crystal & system & method & remark & isotropic HFCC for lanthanum-139 [MHz] & axial component T of the ¹³⁹La A-tensor (A∥ = a_iso + 2T) [MHz] \\
\hline
hexagonal La2O3 & fluorine on the oxygen site adjacent to silicon on the lanthanum site, charge +1, spin 1/2, on the O site with 6 La at a mean 2.73 Å, about C1 symmetry, nucleus: La with 6 O at 2.33 to 2.83 Å and 1 F at 2.73 Å, with the most spin & r2SCAN on HSE06 geometries & hardly checked against measurements for such a metal; this charge is never the stable one; the cell is far too small for this state; the orbital term is left out, and may be large; the isotropic part lacks core polarization & 75.8 & 11.0 \\